First-principles data

| crystal | system | method | remark | activation barrier relative to the adsorbed state [eV] | ΔE<sub>TS</sub> (vs. separated reactants) [eV] |
|---|---|---|---|---|---|
| amorphous HfO<sub>2</sub> with 6.7 OH per 100 Å² of surface | reaction Mo(cht)(CO)3 → Mo(cht)(CO)2* + CO (Mo(cht)(CO)3 = tricarbonyl(cycloheptatriene)molybdenum), lateral cell area: 1.19 nm² | HSE06-D3(BJ)//r2SCAN+rVV10 | r2SCAN+rVV10 missed its lab check on barriers; one patch of a glass that a learned potential made; the saddle may be that of another motion | 1.59 | 0.20 |